Ni(111) substrate under thermal ALD of Ni (Ni(dmap)2 dose, then HI, then H2), doses: 10 Pa for 2 s then 100 Pa for 10 s then 100 Pa for 10 s, with 5 s purges, dmap: 1-dimethylamino-2-propoxide
functional: a mean-field microkinetic model on RPBE//rev-vdW-DF2 (worse than guessing on published processes)
remark: this model missed its lab check; the model has no sink for the precursor's carbon, so any that stays limits growth; etching; that may be false, as this functional puts deposition too far uphill; etching may be this functional's error
net number of Ni atoms deposited per unit area per cycle at 200 °C: -2.1 atoms/nm²
net number of Ni atoms deposited per unit area per cycle at 300 °C: -350 atoms/nm²
net number of Ni atoms deposited per unit area per cycle at 400 °C: -2100 atoms/nm²